crystal & symmetry & case & method & remark & result \\
\hline
Ba$_5$Ga$_2$Sb & #69 & neutral V$_{\mathrm{Ba}}$ (site 1 of 3), 32-atom supercell & r2SCAN+SOC & - & D(E) averaged from about 0.4 eV below to about 0.4 eV above E$_F$ 0.873 states/eV per atom \\
SrCuO$_6$I & #149 & - & DFT (PBEsol) & - & single-crystal elastic constant C44 40.94 GPa; maximum local spin moment 0.916 μB; isotropic Poisson ratio (VRH) 0.297; isotropic aggregate V$_P$ 5.471 km s⁻¹; polycrystalline shear wave velocity 2.938 km s⁻¹; Debye characteristic temperature from elastic data 409.3 K \\
InGa2PAs2 & P3m1 & Se substituting for P (site 2 of 2), 1 in 8 & r2SCAN meta-GGA & - & length of lattice vector a 4.075 Å; cell parameter along the c axis 20.08 Å; mean dopant-site bond length (CN = 4) 2.610 Å; relative change in mean atomic volume 1.349 % \\
Ag$_2$NiO$_2$ & #166 & N$_{\mathrm{O}}$, 12.5% N doping & r2SCAN meta-GGA & - & D(E) averaged from about 0.4 eV below to about 0.4 eV above E$_F$ 0.293 states/eV per atom; DOS spin polarization near E$_F$ 63.91 %; maximum local spin moment 1.137 μB \\
RbNa$_2$AsCl$_6$ & #148 & - & DFT (PBEsol) & - & atomic volume 30.1 Å³ per atom \\
Ti4MoIr5 & P4/mmm & (101) surface, 8.5 Å film & HSE06 hybrid DFT & - & work function φ 3.80 eV \\
ScSb$_5$Se$_3$Te$_6$ & #8 & sheet, 2-layer & HSE06+D3 & doubtful & ionization potential (IP) 5.32 eV \\
Ag$_2$GeS$_2$Te & #44 & - & r2SCAN meta-GGA & - & hole effective mass (harmonic mean over directions) 0.190 m₀ \\
CdZn2STe2 & P3m1 & - & DFT-LDA & doubtful: it includes the strain energy of another functional's geometry & E$_{form}$ -0.48 eV atom⁻¹ \\
TiIr$_2$ (010) surface & #65 & thickness t = 17.7 Å & optB88-vdW & - & D(E) averaged from about 0.2 eV below to about 0.2 eV above E$_F$ 0.742 states/eV per atom \\
In$_2$BiTe (001) surface & #63 & thickness t = 12.3 Å & HSE06 hybrid DFT & doubtful: it includes the strain energy of another functional's geometry & surface energy γ 0.12 J/m² \\
Eu (11-20) surface & #194 & thickness t = 11.4 Å & HSE06 hybrid DFT & - & magnetic moment per atom 7.87 Bohr magnetons per atom \\
In3Se2S2 & C2/m & (001) surface, 6.6 Å film & DFT (PBEsol) & - & D(E) averaged from about 0.2 eV below to about 0.2 eV above E$_F$ 0.298 states/eV per atom \\
Li8SrCaBi4 & P2/m & - & EV93 & - & threshold energy for strong absorption (10 per micrometer) 1.705 eV; spectral reflectance at 589 nm 49.45 %; refractive index n (λ = 589 nm) 4.735; imaginary part of the refractive index at 589 nm 2.139; refractive index n (λ = 193 nm) 0.736; imaginary part of the refractive index at 193 nm 1.713 \\
Pb5SnS4Se2 & P-3m1 & - & vdW-DF-cx & - & calculated energy gap 0.17 eV \\
Hf4Ir3Zn & I4/mmm & neutral Ir-on-Zn antisite, 32-atom cell, from the pure elements & MACE-MPA-0 (machine-learned potential) & - & ΔE$_f$ -1.24 eV \\
CaMg$_2$Cu$_2$ (001) surface & #12 & thickness t = 10.0 Å & DFT (PBEsol) & - & D(E) averaged from about 0.2 eV below to about 0.2 eV above E$_F$ 0.457 states/eV per atom \\
Ga$_3$P$_2$As & #186 & - & M08-SO & - & calculated largest spacing between adjacent energy levels near the Fermi level 3.679 eV; calculated E$_{LUMO}$ − E$_{HOMO}$ 3.679 eV \\
hexagonal LaH$_3$O$_3$ & #176 & - & r2SCANh & - & calculated largest spacing between adjacent energy levels near the Fermi level 5.117 eV; calculated E$_{LUMO}$ − E$_{HOMO}$ 5.117 eV \\
BaFe$_2$Al$_9$ & #191 & - & revTPSS & - & D(E) averaged from about 0.4 eV below to about 0.4 eV above E$_F$ 0.589 states/eV per atom \\
SrRh$_2$Zn$_2$ (100) surface & #139 & thickness t = 8.5 Å & DFT (PBEsol) & - & D(E) averaged from about 0.2 eV below to about 0.2 eV above E$_F$ 0.548 states/eV per atom \\
La$_2$CrAl$_3$ & #194 & - & r2SCAN+rVV10 & - & D(E) averaged from about 0.4 eV below to about 0.4 eV above E$_F$ 0.586 states/eV per atom; DOS spin polarization near E$_F$ 9.63 %; maximum local spin moment 3.744 μB \\
TaNiTe$_2$ & #53 & sheet, 2-layer & r2SCAN+rVV10 & - & calculated energy gap 0.00 eV \\
TaTe4 & C2/c & Sc substituting for Ta, 1 in 6 & r2SCAN meta-GGA & - & length of lattice vector a 9.364 Å; unit-cell edge length b 9.378 Å; cell parameter along the c axis 7.003 Å; mean dopant-site bond length (CN = 8) 2.968 Å; relative change in mean atomic volume 1.285 % \\
Mg$_3$Pd$_4$Al$_2$ (0001) surface & #164 & thickness t = 8.4 Å & DFT (PBEsol) & - & surface energy γ 0.94 J/m² \\
Pd$_5$Sn (100) surface & #12 & thickness t = 4.1 Å & r2SCAN meta-GGA & - & average nearest-neighbour interatomic distance 2.683 Å; height difference between the highest and lowest nuclei in the film 2.633 Å; smallest interatomic separation 2.633 Å \\
CsNa2H3 & Immm & (010) surface, 9.5 Å film & r2SCAN meta-GGA & - & surface energy γ 0.24 J/m² \\
CaNi$_2$Cu$_4$ (101) surface & #139 & thickness t = 3.8 Å & DFT (PBEsol) & doubtful & D(E) averaged from about 0.2 eV below to about 0.2 eV above E$_F$ 0.770 states/eV per atom \\
Ti$_2$SnN & #160 & - & PET-MAD-S 1.6 (machine-learned potential) & - & arithmetic mean of the Voigt and Reuss shear moduli 81.15 GPa; Hill-averaged Young's modulus 202.6 GPa; single-crystal elastic constant C11 232.5 GPa; single-crystal elastic constant C12 75.35 GPa; single-crystal elastic constant C13 86.51 GPa; single-crystal elastic constant C33 247.4 GPa \\
NiAgAl$_3$ (11-20) surface & #160 & thickness t = 4.2 Å & HSE12s & - & work function φ 4.39 eV \\
CrNiP & #189 & neutral Ni$_{\mathrm{Cr}}$, 27-atom supercell & r2SCAN meta-GGA & - & D(E) averaged from about 0.4 eV below to about 0.4 eV above E$_F$ 0.467 states/eV per atom; DOS spin polarization near E$_F$ 12.70 %; cell spin magnetic moment 23.61 μB; maximum local spin moment 3.044 μB \\
Cu$_2$MoSe$_4$ & #121 & vanadium dopant on a Mo site, site fraction 1/5 & SevenNet-0 (machine-learned potential) & doubtful: it includes the strain energy of another functional's geometry & ΔE$_{sub}$ -0.70 eV \\